We ran PBEsol on Al in place of Mo at the CSL interface of tetragonal MoSi$_{2}$(110) with body-centered cubic Ta(110) (solute coverage 1 atom per 1.06 nm², 3:7 coincidence cell, 24.7° rotation, Ta strained 1.4% and -3.1%) (remark: the same calculation in r2SCAN missed its lab check; an idealized interface, with no sites tried inside the Ta; the conductor would break within itself first) and found that its Rice-Wang strengthening energy per solute atom (positive = strengthening, negative = embrittling), solute remaining on the MoSi$_{2}$ surface is -1.38 eV.
We ran PBEsol on interfacial Co at coincident Mo(110)/Ru(0001) (solute coverage 1 atom per 1.05 nm², 15:16 coincidence cell, 24.7° rotation, Ru strained 3% and 0.9%) (remark: the same calculation in r2SCAN missed its lab check; an idealized interface, with no sites tried inside the Ru) and found that its solute-induced change in the work of separation per solute atom in the Rice-Wang model, solute on the Mo side after fracture (negative = embrittling) is 0.05 eV.
When Zn substituting for Al at the coincidence interface of Al-terminated θ-CuAl2(001) with two sheets of graphene (a single solute atom per 1.08 nm², 3:20 in-plane cell ratio, misoriented by 15°, graphene strained 3.5%/-0.4%) is calculated with rev-vdW-DF2 (remark: the same calculation in r2SCAN missed its lab check; an idealized interface, with no sites tried inside the graphene), the Rice-Wang strengthening energy per solute atom (positive = strengthening, negative = embrittling), solute remaining on the CuAl$_{2}$ surface is -0.02 eV.
We ran PBEsol on Ru at the coincidence interface of Rh(111) with N-terminated WC-type TaN(0001) (one solute atom per 1.00 nm², matched at 16:13 surface cells, rotated by 13.9°, TaN strained by 1.5% and 1.5%) (remark: the same calculation in r2SCAN missed its lab check; an idealized interface, with no sites tried inside the TaN; the fracture surfaces are metastable) and found that its Rice-Wang strengthening energy per solute atom (positive = strengthening, negative = embrittling), solute remaining on the TaN surface is 1.03 eV.
When Ru at the Ir/α-Al$_{2}$O$_{3}$ coincidence phase boundary, (111) plane of Ir against the Al-terminated (0001) plane of α-Al$_{2}$O$_{3}$ (solute coverage 1 atom per 0.77 nm², 3:1 coincidence cell, 30° rotation, Al$_{2}$O$_{3}$ strained -1.1% and -1.1%) is calculated with r2SCAN (remark: this method missed its lab check; an idealized interface, with no sites tried inside the Al2O3; the cell's two interfaces act on each other across the thin layer), the solute-induced change in the work of separation per solute atom in the Rice-Wang model, solute on the Ir side after fracture (negative = embrittling) is 0.02 eV and the areal change in interface separation energy caused by the solute, solute left on the Ir surface is 0.00 J/m^2.
When interfacial Fe in the Mo(110)/Ti-TiN(111) coincidence interface (Ti-terminated TiN) (solute coverage 1 atom per 0.98 nm², 14:13 coincidence cell, 0.8° rotation, TiN strained 0.2% and -2.7%) is calculated with RPBE (remark: the same calculation in r2SCAN missed its lab check; an idealized interface, with no sites tried inside the TiN), the solute-induced change in the work of separation per solute atom in the Rice-Wang model, solute on the Mo side after fracture (negative = embrittling) is -0.24 eV.
When interfacial F in the Cu(111)/Ti-TiN(111) coincidence interface (Ti-terminated TiN) (solute coverage 1 atom per 0.66 nm², 4:3 coincidence cell, 30° rotation, TiN strained -2.4% and -2.4%) is calculated with PBEsol (remark: the same calculation in r2SCAN missed its lab check; an idealized interface, with no sites tried inside the TiN; the conductor would break within itself first), the solute-induced change in the work of separation per solute atom in the Rice-Wang model, solute on the Cu side after fracture (negative = embrittling) is -0.89 eV.
We ran PBEsol on Mo at the W Σ3 (111) symmetric tilt GB with [1-10] tilt axis (bcc) (areal solute density 1/0.70 nm⁻²) (remark: only its sign in r2SCAN was checked against measurements) and found that its solute-induced change in the work of separation per solute atom in the Rice-Wang model, solute staying where cleavage leaves it (negative = embrittling) is 0.01 eV.
We ran PBEsol on Al in place of Si at the MoSi$_{2}$(110) (tetragonal) / TiN(111) (N-terminated) coincidence interface (solute coverage 1 atom per 0.71 nm², 4:9 coincidence cell, 0.1° rotation, TiN strained 0.9% and 0.6%) (remark: the same calculation in r2SCAN missed its lab check; an idealized interface, with no sites tried inside the TiN; the fracture surfaces are metastable) and found that its Rice-Wang strengthening energy per solute atom (positive = strengthening, negative = embrittling), solute remaining on the MoSi$_{2}$ surface is 0.22 eV.
We ran PBEsol on the Au-doped Σ3(110) twist grain boundary in bcc molybdenum (areal solute density 1/0.84 nm⁻²) (remark: only its sign in r2SCAN was checked against measurements) and found that its solute-induced change in the work of separation per solute atom in the Rice-Wang model, solute staying where cleavage leaves it (negative = embrittling) is -1.22 eV.
We ran RPBE on Ru-for-Al substitution at the coincidence-site-lattice interface of NiAl(110) with O-terminated α-quartz SiO$_{2}$(0001) (solute coverage 1 atom per 1.74 nm², 15:8 coincidence cell, 30° rotation, SiO$_{2}$ strained 2.9% and 0.8%) (remark: the same calculation in r2SCAN missed its lab check; an idealized interface, with no sites tried inside the SiO2; the partner has distorted; the conductor would break within itself first; the fracture surfaces are metastable; the bare oxygen-rich face may have a lower form) and found that its Rice-Wang strengthening energy per solute atom (positive = strengthening, negative = embrittling), solute remaining on the NiAl surface is -0.90 eV.
We ran RPBE on manganese at the coincidence-lattice interface between Ru(0001) and the N-terminated (0001) face of WC-type TaN (solute coverage 1 atom per 1.01 nm², 16:13 coincidence cell, 13.9° rotation, TaN strained 2.2% and 2.2%) (remark: the same calculation in r2SCAN missed its lab check; an idealized interface, with no sites tried inside the TaN; the fracture surfaces are metastable) and found that its Rice-Wang strengthening energy per solute atom (positive = strengthening, negative = embrittling), solute remaining on the TaN surface is -0.11 eV.
When Pd at the Σ3 (112)[1-10] symmetric tilt grain boundary in fcc Rh (one solute atom per 0.71 nm²) is calculated with RPBE (remark: only its sign in r2SCAN was checked against measurements), the solute-induced change in the work of separation per solute atom in the Rice-Wang model, lowest-energy site on either fracture surface (negative = embrittling) is -0.50 eV.
We ran r²SCAN+rVV10 on Al at the coincidence interface between Rh(111) and bilayer graphene (a single solute atom per 0.81 nm², 13:16 in-plane cell ratio, misoriented by 13.9°, graphene strained -1.6%/-1.6%) (remark: the same calculation in r2SCAN missed its lab check; an idealized interface, with no sites tried inside the graphene; the host has moments that may be an artifact) and found that its W$_{sep}$(with solute) − W$_{sep}$(clean) per solute atom (Rice-Wang, solute on the graphene fracture surface) is 5.05 eV and its change in the ideal work of separation per unit area, solute on the graphene side of the fracture is 1.00 J/m^2.
When Al at the coincidence interface of Cu(111) with β-Si3N4(0001) (one solute atom per 0.50 nm², matched at 9:1 surface cells, rotated by 0°, Si3N4 strained by -0.3% and -0.3%) is calculated with RPBE (remark: the same calculation in r2SCAN missed its lab check; an idealized interface, with no sites tried inside the Si3N4; the fracture surfaces are metastable; the conductor would break within itself first; holds only for this coverage, as the guest rebuilds the face; includes a transfer of charge that parted faces wouldn't have), the Rice-Wang strengthening energy per solute atom (positive = strengthening, negative = embrittling), solute remaining on the Si$_{3}$N$_{4}$ surface is -0.71 eV.
We ran PBEsol on interstitial F at the metastable form of the coincidence interface of tetragonal MoSi2(110) with O-terminated α-quartz SiO2(0001) (solute coverage 1 atom per 1.59 nm², 9:7 coincidence cell, 19° rotation, SiO$_{2}$ strained 4.4% and 4%) (remark: the same calculation in r2SCAN missed its lab check; an idealized interface, with no sites tried inside the SiO2; the partner has distorted; the clean interface may be only metastable; the conductor would break within itself first; the fracture surfaces are metastable; the bare oxygen-rich face may have a lower form) and found that its Rice-Wang strengthening energy per solute atom (positive = strengthening, negative = embrittling), solute remaining on the MoSi$_{2}$ surface is -0.34 eV.